First-principles data

| crystal | system | theory | remark | result |
|---|---|---|---|---|
| gaseous ZnMe2(NHMe2) | name: (dimethylamine)dimethylzinc | CCSD(T)//ωB97X-D3(BJ) | not checked against measurements | vertical ionization energy 8.59 eV; adiabatic ionization energy 7.57 eV |
| gaseous As(NH2)(OtBu)2 | name: aminobis(tert-butoxy)arsine | r2SCAN-D4//ωB97X-D3(BJ) | not checked against measurements | vertical ionization energy 8.25 eV; adiabatic ionization energy 7.82 eV |
| gaseous CoCp(CO)(thf) | name: carbonyl(cyclopentadienyl)(tetrahydrofuran)cobalt | r2SCAN-D4//ωB97X-D3(BJ) | not checked against measurements; a ground state's spin is unsure | vertical ionization energy 6.21 eV; adiabatic ionization energy 5.70 eV; adiabatic electron affinity (the anion is in loosely held pieces) 0.95 eV |
| gaseous Zr(NHtBu)(OMe)3 | name: (tert-butylamido)trimethoxozirconium | ωB97M-V//ωB97X-D3(BJ) | not checked against measurements | vertical ionization energy 8.03 eV; adiabatic ionization energy 7.39 eV |
| gaseous Co(acac)(C2H4) | name: (acetylacetonato)(ethylene)cobalt | PBE0-D3(BJ)//ωB97X-D3(BJ) | not checked against measurements | vertical ionization energy 7.16 eV; adiabatic ionization energy 6.47 eV; adiabatic electron affinity 0.12 eV; anion vertical detachment energy 0.27 eV |
| gaseous In(OH)(Me-amd)2 | name: bis(N,N'-dimethylacetamidinato)(hydroxo)indium | PBE0-D3(BJ)//ωB97X-D3(BJ) | not checked against measurements | vertical ionization energy 7.12 eV; adiabatic ionization energy 6.88 eV; adiabatic electron affinity (the anion is rearranged) 0.08 eV; anion vertical detachment energy (the anion is rearranged) 2.38 eV |
| gaseous ScH(OiPr)2 | name: hydridodiisopropoxoscandium | r2SCAN-D4//ωB97X-D3(BJ) | not checked against measurements | vertical ionization energy 8.47 eV; adiabatic ionization energy (the cation is rearranged) 7.23 eV; vertical electron affinity 0.37 eV; adiabatic electron affinity 0.59 eV; anion vertical detachment energy 0.72 eV |
| gaseous La(NH2)(OEt)2 | name: amidodiethoxolanthanum | r2SCAN-D4//ωB97X-D3(BJ) | not checked against measurements | vertical ionization energy 7.73 eV; adiabatic ionization energy 7.24 eV; vertical electron affinity 0.35 eV; adiabatic electron affinity 0.45 eV; anion vertical detachment energy 0.54 eV |
| gaseous Ti(OMe)4(SMe2) | name: (dimethyl sulfide)tetramethoxotitanium | PBE0-D3(BJ)//ωB97X-D3(BJ) | not checked against measurements | vertical ionization energy 8.33 eV; adiabatic ionization energy 7.45 eV; adiabatic electron affinity 0.39 eV; anion vertical detachment energy 1.09 eV |
| gaseous PdMe2(PMe3) | name: dimethyl(trimethylphosphine)palladium | ωB97M-V//ωB97X-D3(BJ) | not checked against measurements | vertical ionization energy 7.51 eV; adiabatic ionization energy (the cation is rearranged) 5.42 eV; adiabatic electron affinity 0.33 eV; anion vertical detachment energy 0.70 eV |
| gaseous W(C2Me2)(CO)5 | name: (2-butyne)pentacarbonyltungsten | B2GP-PLYP-D3(BJ)//ωB97X-D3(BJ) | not checked against measurements | vertical ionization energy 7.43 eV; adiabatic ionization energy 7.21 eV; adiabatic electron affinity (the anion is in loosely held pieces) 0.87 eV; anion vertical detachment energy (the anion is in loosely held pieces) 1.87 eV |